At the r2SCAN level, the (11-20) surface of BaPdP (space group P-6m2) (4.2 Å film) shows a work function of 2.67 eV. According to PBEsol, a (110) slab of CrIr4 (~8 Å thick ({210} of the parent cubic lattice)) has a work function of 5.08 eV. At the v2-sregTM level, the (100) facet of Nb2Te3 (space group #12) (18.6 Å thin film) shows a work function of 4.65 eV. According to HSE06, the (101) facet of AlCu2Sc3 (space group #123) (12.3 Å thin film) has a work function of 3.56 eV. According to r2SCAN, the (101) facet of BW2 (space group #140) (7.2 Å thin film) has a work function of 4.30 eV. At the HSE06 level, the (010) facet of CoFe3Mn (space group #44) (5.2 Å thin film) shows a work function of 4.52 eV. At the r2SCAN level, a two-dimensional crystal of IrNi3Se8 shows a work function of 5.50 eV. At the HSE06 level, a (11-20) slab of Au2InSn (≈8-Å-thick layer with the outermost In substituted by Al, indices in the ordered crystal's lattice basis) shows a work function of 4.62 eV. At the PBEsol level, the (010) facet of Ba2CoN2 (space group #12) (11.2 Å thin film) shows a work function of 2.46 eV. At the r2SCAN+rVV10+SOC level, the (11-20) facet of Ga2InRhSc4 (space group #166) (4.7 Å thin film) shows a work function of 3.51 eV. At the HISS level, the (10-10) facet of Fe5Sn (space group #164) (10.6 Å thin film) shows a work function of 3.53 eV. According to r2SCAN, a (100) slab of Ag3Au4Pd (~10 Å thick ({110} of the parent tetragonal lattice), outermost Ag replaced by Li) has a work function of 4.26 eV. According to r2SCAN, the (0001) surface of Fe3Ir (space group R-3m) (4.3 Å film) has a work function of 4.10 eV. At the HISS level, the (110) facet of Ag5Zr (space group #123) (8.3 Å thin film) shows a work function of 3.83 eV. According to HISS, the (111) facet of BRh6Ti2 (space group #225) (13.5 Å thin film) has a work function of 5.12 eV. At the HSE06+D3(BJ) level, a two-dimensional crystal of Nb2PdS4Se2 (space group #12) (2 layers thick) (remark: doubtful) shows a work function of 5.44 eV.